First-principles data

According to r²SCAN, harmonic, L12 TiNi3 (Pm-3m) (element: Ni) has a lowest zone-centre optical mode frequency calculated with r2SCAN (negative if imaginary) of 205 cm⁻¹, a r2SCAN maximum zone-center phonon frequency without the nonanalytic correction of 279 cm⁻¹, a r2SCAN frequency of the softest cell-doubling mode (imaginary shown as negative) of 136 cm⁻¹, a frequency of the leading phonon instability in r²SCAN (negative, 0 if no mode is unstable) of 0 cm⁻¹, a max. phonon freq. (r2SCAN) of 297 cm⁻¹ and a centre of gravity of the r²SCAN vibrational density of states of 212 cm⁻¹. According to r²SCAN, harmonic, Be3NiCo4GeSi (R3m, rhombohedral) has a lowest zone-centre optical mode frequency calculated with r2SCAN (negative if imaginary) of 135 cm⁻¹, a r2SCAN maximum zone-center phonon frequency without the nonanalytic correction of 498 cm⁻¹, a r2SCAN frequency of the softest cell-doubling mode (imaginary shown as negative) of 72 cm⁻¹, a frequency of the leading phonon instability in r²SCAN (negative, 0 if no mode is unstable) of 0 cm⁻¹, a max. phonon freq. (r2SCAN) of 498 cm⁻¹ and a centre of gravity of the r²SCAN vibrational density of states of 305 cm⁻¹. According to r²SCAN, harmonic, AcNaCs2F6 (Fm-3m, cubic) (element: F) has a lowest zone-centre optical mode frequency calculated with r2SCAN (negative if imaginary) of -36 cm⁻¹, a r2SCAN maximum zone-center phonon frequency without the nonanalytic correction of 447 cm⁻¹, a r2SCAN frequency of the softest cell-doubling mode (imaginary shown as negative) of -23 cm⁻¹, a frequency of the leading phonon instability in r²SCAN (negative, 0 if no mode is unstable) of -36 cm⁻¹ and a max. phonon freq. (r2SCAN) of 447 cm⁻¹. At the r²SCAN, harmonic level, cubic perovskite BaLiF3 shows a lowest zone-centre optical mode frequency calculated with r2SCAN (negative if imaginary) of 138 cm⁻¹, a r2SCAN maximum zone-center phonon frequency without the nonanalytic correction of 379 cm⁻¹, a r2SCAN frequency of the softest cell-doubling mode (imaginary shown as negative) of 72 cm⁻¹, a frequency of the leading phonon instability in r²SCAN (negative, 0 if no mode is unstable) of 0 cm⁻¹, a max. phonon freq. (r2SCAN) of 501 cm⁻¹ and a centre of gravity of the r²SCAN vibrational density of states of 245 cm⁻¹. According to r²SCAN, harmonic, NbTaCa2O4F2 (Pma2, orthorhombic) has a lowest zone-centre optical mode frequency calculated with r2SCAN (negative if imaginary) of 34 cm⁻¹, a r2SCAN maximum zone-center phonon frequency without the nonanalytic correction of 711 cm⁻¹, a r2SCAN frequency of the softest cell-doubling mode (imaginary shown as negative) of 20 cm⁻¹, a frequency of the leading phonon instability in r²SCAN (negative, 0 if no mode is unstable) of 0 cm⁻¹, a max. phonon freq. (r2SCAN) of 721 cm⁻¹ and a centre of gravity of the r²SCAN vibrational density of states of 340 cm⁻¹. According to harmonic phonons (r²SCAN, with PBEsol+U's Born charges), Ni3MgO4 (Pm-3m, cubic) has a lowest zone-centre optical mode frequency calculated with r2SCAN (negative if imaginary) of 181 cm⁻¹, a r2SCAN maximum zone-center phonon frequency without the nonanalytic correction of 508 cm⁻¹, a r2SCAN frequency of the softest cell-doubling mode (imaginary shown as negative) of 138 cm⁻¹, a frequency of the leading phonon instability in r²SCAN (negative, 0 if no mode is unstable) of 0 cm⁻¹, a max. phonon freq. (r2SCAN) of 607 cm⁻¹ and a centre of gravity of the r²SCAN vibrational density of states of 340 cm⁻¹. At the r²SCAN, harmonic level, Li5Ge3Sb (Amm2, orthorhombic) shows a lowest zone-centre optical mode frequency calculated with r2SCAN (negative if imaginary) of -99 cm⁻¹, a r2SCAN maximum zone-center phonon frequency without the nonanalytic correction of 477 cm⁻¹, a r2SCAN frequency of the softest cell-doubling mode (imaginary shown as negative) of -129 cm⁻¹, a frequency of the leading phonon instability in r²SCAN (negative, 0 if no mode is unstable) of -129 cm⁻¹ and a max. phonon freq. (r2SCAN) of 478 cm⁻¹. According to r²SCAN, harmonic, TaLuN2 (P6_3/mmc, hexagonal) has a lowest zone-centre optical mode frequency calculated with r2SCAN (negative if imaginary) of 87 cm⁻¹, a r2SCAN maximum zone-center phonon frequency without the nonanalytic correction of 677 cm⁻¹, a r2SCAN frequency of the softest cell-doubling mode (imaginary shown as negative) of 54 cm⁻¹, a frequency of the leading phonon instability in r²SCAN (negative, 0 if no mode is unstable) of 0 cm⁻¹, a max. phonon freq. (r2SCAN) of 677 cm⁻¹ and a centre of gravity of the r²SCAN vibrational density of states of 359 cm⁻¹. At the r²SCAN+rVV10, harmonic level, Ba2AgBi (Fm-3m) (element: Ag) shows a lowest zone-centre optical mode frequency calculated with r2SCAN (negative if imaginary) of 53 cm⁻¹, a r2SCAN maximum zone-center phonon frequency without the nonanalytic correction of 85 cm⁻¹, a r2SCAN frequency of the softest cell-doubling mode (imaginary shown as negative) of 31 cm⁻¹, a frequency of the leading phonon instability in r²SCAN (negative, 0 if no mode is unstable) of 0 cm⁻¹, a max. phonon freq. (r2SCAN) of 105 cm⁻¹ and a centre of gravity of the r²SCAN vibrational density of states of 63 cm⁻¹. According to r²SCAN, harmonic, Al8Ir16HfSc7 (Fm-3m, cubic) has a lowest zone-centre optical mode frequency calculated with r2SCAN (negative if imaginary) of 95 cm⁻¹, a r2SCAN maximum zone-center phonon frequency without the nonanalytic correction of 389 cm⁻¹, a r2SCAN frequency of the softest cell-doubling mode (imaginary shown as negative) of 60 cm⁻¹, a frequency of the leading phonon instability in r²SCAN (negative, 0 if no mode is unstable) of 0 cm⁻¹, a max. phonon freq. (r2SCAN) of 389 cm⁻¹ and a centre of gravity of the r²SCAN vibrational density of states of 204 cm⁻¹. At the r²SCAN, harmonic level, Au2LaSi2 (I4/mmm, tetragonal) (element: Au) shows a lowest zone-centre optical mode frequency calculated with r2SCAN (negative if imaginary) of 56 cm⁻¹, a r2SCAN maximum zone-center phonon frequency without the nonanalytic correction of 406 cm⁻¹, a r2SCAN frequency of the softest cell-doubling mode (imaginary shown as negative) of 49 cm⁻¹, a frequency of the leading phonon instability in r²SCAN (negative, 0 if no mode is unstable) of 0 cm⁻¹, a max. phonon freq. (r2SCAN) of 406 cm⁻¹ and a centre of gravity of the r²SCAN vibrational density of states of 156 cm⁻¹. At the r²SCAN, harmonic level, Sn3CuHf5 (P6_3/mcm, hexagonal) shows a lowest zone-centre optical mode frequency calculated with r2SCAN (negative if imaginary) of 21 cm⁻¹, a r2SCAN maximum zone-center phonon frequency without the nonanalytic correction of 207 cm⁻¹, a r2SCAN frequency of the softest cell-doubling mode (imaginary shown as negative) of 25 cm⁻¹, a frequency of the leading phonon instability in r²SCAN (negative, 0 if no mode is unstable) of 0 cm⁻¹, a max. phonon freq. (r2SCAN) of 207 cm⁻¹ and a centre of gravity of the r²SCAN vibrational density of states of 122 cm⁻¹.